formula	case	functional	remark	result
H-terminated Si(100)-(2×1), one H per dimer atom	etch step (*O)2(*SiH)SiF + HF(g) + H2O(g) → (*O)2SiF2 + *SiH2 + H2O(g) (HF breaking the Si-Si dimer bond, with H2O as the proton's relay; O inserted in two of its back bonds), lateral cell area of 1.18 nm²	RPBE//r2SCAN+rVV10	r2SCAN+rVV10 missed its lab check on barriers	activation barrier relative to the adsorbed state 1.35 eV; transition-state energy relative to the separated reactants 1.13 eV; Ea,rev (from the adsorbed products) 2.47 eV
amorphous SiO2 with 4.1 OH per nm², carrying the product of Ru(chd)(CO)3 → Ru(chd)(CO)2* + CO	reaction Ru(chd)(CO)2* + H2 → Ru(chd)(CO)(H2)* + CO (with the co-reactant's H-H bond parted), 1.45 nm² cell	r2SCAN+rVV10	not checked against measurements; a higher saddle may lie on the way; one patch of a glass that a learned potential made; the precursor's own reaction is doubtful; the slab has a lower form	activation energy from the adsorbed state 1.35 eV; transition-state energy relative to the separated reactants 1.34 eV; highest barrier measured from an on-path minimum 1.63 eV